| Compound | System | Functional | Remark | Result |
|---|---|---|---|---|
| InGaZnO4 quenched into the amorphous state at 270 K ps⁻¹ | O atom (bonded to 2 In and 1 Zn at 1.99 to 2.10 Å), pristine, quenched model 6 | r²SCAN | such values missed their lab check; a learned potential made the glass | ¹⁷O quadrupolar coupling constant C_Q 3.60 MHz; electric-field-gradient (EFG) asymmetry η 0.35 |
| amorphous phase of In-Ga-Zn-O with 2:1:1 cation stoichiometry | O atom (bonded to 4 In; 3.69 Å from the defect) at interstitial H (charge -1; as a hydroxyl; nearest metals In at 2.8 Å, In at 2.8 Å, In at 2.9 Å, In at 3.0 Å and In at 3.1 Å) | HSE06 on r2SCAN geometries | such values missed their lab check; a learned potential made the glass; it may ionize in a larger cell; metals trap two of the electrons, and in HSE06 such forms are almost never as stable as charge +1; includes a lasting rearrangement of the glass | ¹⁷O quadrupolar coupling constant C_Q -1.80 MHz |
| amorphous gallium zinc oxide with an atomic Ga:Zn ratio of 1:2 | O atom (of a hydroxyl; neighbours Zn at 2.02 Å (which has 4 O), Zn at 2.05 Å (5 O); H at 0.971 Å; 0.97 Å from the defect) at an O vacancy holding two H (charge +2; as one H on metal and a hydroxyl; the missing O was bonded to 1 Ga and 3 Zn; nearest metals Ga at 1.9 Å, Zn at 1.9 Å, Zn at 2.1 Å, Zn at 2.8 Å and Zn at 3.3 Å) | HSE06 on r2SCAN geometries | such values missed their lab check; a learned potential made the glass | ¹⁷O quadrupolar coupling constant C_Q -6.42 MHz; electric-field-gradient (EFG) asymmetry η 0.23 |
| amorphous phase of In-Ga-Zn-O with 5:1:3 cation stoichiometry | O atom (bonded to 4 In at 2.11 to 2.32 Å), pristine, quenched model 4 | HSE06 on r2SCAN geometries | such values missed their lab check; a learned potential made the glass | ¹⁷O quadrupolar coupling constant C_Q 3.36 MHz |
| amorphous indium zinc oxide with an atomic In:Zn ratio of 1:5 | O atom (bonded to 2 In and 3 Zn; 3.31 Å from the defect) at an O vacancy (charge 0; the missing O was bonded to 1 In and 3 Zn; nearest metals Zn at 1.7 Å, Zn at 1.8 Å, Zn at 2.1 Å, In at 2.2 Å and Zn at 2.9 Å) | HSE06 on r2SCAN geometries | such values missed their lab check; a learned potential made the glass; it may ionize in a larger cell; the sign means little, as η is near 1 | ¹⁷O quadrupolar coupling constant C_Q -2.84 MHz |
| amorphous phase of In-Ga-Zn-O with 1:3:2 cation stoichiometry | O atom (bonded to 3 Ga and 1 Zn at 1.90 to 2.04 Å), pristine, quenched model 1 | LAK on r2SCAN geometries | such values missed their lab check; a learned potential made the glass | ¹⁷O quadrupolar coupling constant C_Q -1.08 MHz |
| amorphous phase of In-Ga-Zn-O with 2:2:1 cation stoichiometry | O atom (bonded to 2 In, 1 Ga and 1 Zn; 3.67 Å from the defect) at interstitial H (charge +1; as a hydroxyl; nearest metals In at 2.3 Å, Ga at 2.6 Å, In at 2.6 Å, In at 2.7 Å and Ga at 2.9 Å) | HSE06 on r2SCAN geometries | such values missed their lab check; a learned potential made the glass | ¹⁷O quadrupolar coupling constant C_Q -1.52 MHz |
| amorphous phase of In-Ga-Zn-O with 1:4:1 cation stoichiometry | O atom (bonded to 3 Ga at 1.86 to 1.90 Å), pristine, quenched model 1 | HSE06 on r2SCAN geometries | such values missed their lab check; a learned potential made the glass | ¹⁷O quadrupolar coupling constant C_Q 5.39 MHz |
| amorphous phase of In-Ga-Zn-O with 1:1:2 cation stoichiometry | O atom (bonded to 1 In, 1 Ga and 2 Zn at 1.95 to 2.48 Å), pristine, quenched model 6 | r2SCAN with semicore states | such values missed their lab check; a learned potential made the glass | ¹⁷O quadrupolar coupling constant C_Q -4.05 MHz |
| amorphous In-Ga-Zn oxide (In:Ga:Zn = 1:1:4) | O atom (bonded to 1 Ga and 2 Zn at 1.81 to 2.02 Å), defect-free, quenched sample 2 | r²SCAN | such values missed their lab check; a learned potential made the glass | ¹⁷O quadrupolar coupling constant C_Q -4.30 MHz; electric-field-gradient (EFG) asymmetry η 0.59 |
| amorphous indium zinc oxide with an atomic In:Zn ratio of 2:1 | O atom (bonded to 2 In and 1 Zn at 1.99 to 2.11 Å), pristine, quenched model 2 | r2SCAN with semicore states | such values missed their lab check; a learned potential made the glass | ¹⁷O quadrupolar coupling constant C_Q 5.29 MHz |